Calculated properties

Q: What does perturbation theory (r2SCAN) give for InSe2 in P21/c?
A: The ε∞ (AMSET input) is 9.4.